Calculated properties

the transition state in the aqueous oxidation of the Ge-Si bond of GeH3-SiH3 (a cluster model of SiGe) by H2SO5, 3 further explicit waters, etchant at 1 mol/L, its parts already together, one-step oxidation; at this point: Ge-O forms, Si-O forms, Ge-Si breaks, O-O breaks and 2 H transfers by B3LYP-D4/C-PCM -> d(Ge–Si) for the bond to the leaving group 2.489 Å, imaginary frequency (absolute value) 551 cm^-1, forming Ge–O bond distance 2.688 Å, attack angle relative to the bond to the leaving group 42 °